Computed values

- orthorhombic TaMoO4 (Cmmm): r2SCAN+U elastic constant C44 54.9 GPa, elastic constant C55 145 GPa, elastic constant C66 24.3 GPa
- tetragonal EuPtGe3 (I4mm): DFT (r2SCAN) elastic constant C11 140 GPa, elastic constant C12 68.5 GPa, elastic constant C13 72.2 GPa, elastic constant C33 146 GPa, elastic constant C44 39.1 GPa, elastic constant C66 37.4 GPa
- monoclinic Ta5Cr (C2/m): DFT (r2SCAN) elastic constant C46 -2.9 GPa
- monoclinic La4Pd2Sn5 (C2/m): DFT (r2SCAN) elastic constant C44 47.9 GPa, elastic constant C55 38.9 GPa, elastic constant C66 26.4 GPa, elastic constant C15 1.6 GPa, elastic constant C25 1.0 GPa, elastic constant C35 -2.2 GPa
- orthorhombic NbW2Mo3 (Cmmm): DFT (r2SCAN) elastic constant C11 428 GPa, elastic constant C12 164 GPa, elastic constant C13 219 GPa, elastic constant C22 483 GPa, elastic constant C23 166 GPa, elastic constant C33 433 GPa
- tetragonal HfZr2Al (P4/mmm): DFT (r2SCAN) elastic constant C11 178 GPa, elastic constant C12 42.1 GPa, elastic constant C13 88.9 GPa, elastic constant C33 136 GPa, elastic constant C44 88.4 GPa, elastic constant C66 32.0 GPa
- tetragonal RhIn6 (P4/mmm): DFT (r2SCAN) (remark: elastically unstable) elastic constant C11 84.4 GPa, elastic constant C12 46.6 GPa, elastic constant C13 45.8 GPa, elastic constant C33 69.3 GPa, elastic constant C44 -5.0 GPa, elastic constant C66 14.1 GPa
- hexagonal Hf4SnAsN2 (P-6m2): DFT (r2SCAN) elastic constant C11 269 GPa, elastic constant C12 107 GPa, elastic constant C13 125 GPa, elastic constant C33 305 GPa, elastic constant C44 121 GPa
- rhombohedral BiMgO3 (R3): DFT (r2SCAN) elastic constant C11 217 GPa, elastic constant C12 104 GPa, elastic constant C13 71.2 GPa, elastic constant C33 187 GPa, elastic constant C44 59.4 GPa, elastic constant C14 5.4 GPa
- tetragonal Sc4HfAu5 (P4/mmm): DFT (r2SCAN) elastic constant C11 156 GPa, elastic constant C12 102 GPa, elastic constant C13 105 GPa, elastic constant C33 158 GPa, elastic constant C44 53.9 GPa, elastic constant C66 52.7 GPa
- monoclinic Zn2Ti3O8 (C2/m): DFT (r2SCAN) elastic constant C46 -33.5 GPa
- Ba2SrSb2 (P21/c): r2SCAN+rVV10 elastic constant C46 3.1 GPa